First-principles data

With PBE0-D3(BJ)//ωB97X-D3(BJ), we obtain for gaseous CrOCl3 (name: trichlorooxochromium) (remark: not checked against measurements) a VEA of 3.90 eV and an EA_ad of 4.36 eV. With DFT-r2SCAN, we obtain for Ca/Ti co-substituted wurtzite AlN with cation-site fractions of 8.33% Ca and 8.33% Ti ((0001) film, in-plane biaxial strain -3%, a single quasi-random Al₄₀Ca₄Ti₄N₄₈ configuration) (remark: the same calculation in r2SCAN+rVV10 missed its lab check) an ion-clamped dielectric constant perpendicular to c of 4.66 and an out-of-plane optical dielectric constant (parallel to c) of 4.98. Calculations on SiF₃CH₃* on the Ni-terminated δ-Ni₂Si(100) surface (axes b < a < c) with detailed balance with unit sticking on rev-vdW-DF2 (remark: this method missed its lab check on binding energies) yield a log10 of the desorption rate constant in s⁻¹ at 200 °C of 11.8, a log10 of the desorption rate constant in s⁻¹ at 300 °C of 12.4 and a log10 of the desorption rate constant in s⁻¹ at 400 °C of 12.8. With transition-state theory on HSE06-D3(BJ)//r2SCAN+rVV10, we obtain for the reaction N-H* + Ru(EtCp)(dmpd) → N-Ru(dmpd)* + EtCpH (Ru(EtCp)(dmpd) = (2,4-dimethylpentadienyl)(ethylcyclopentadienyl)ruthenium) at a full inhibitor layer of acetic acid (bound by AcOH + NH2* → C2H3O2* + NH3; 4.3 per nm²), less one molecule per cell, on a-Si₃N₄ with an areal density of 4.3 per nm² for NH₂ and 4.3 per nm² for NH (cell footprint 1.16 nm², gas pressure set to 10 Pa) (remark: not checked against measurements; a spectator ligand has slipped on or left its metal; its edge-sharing tetrahedra may be unusually reactive; one patch of a glass that a learned potential made; the slab has a lower form; with estimated vibrations) a log10 of the net turnover frequency in s⁻¹ at 150 °C, neglecting competing reactions of -28.8, a log10 of the net turnover frequency in s⁻¹ at 250 °C, neglecting competing reactions of -23.8 and a log10 of the net turnover frequency in s⁻¹ at 350 °C, neglecting competing reactions of -20.4.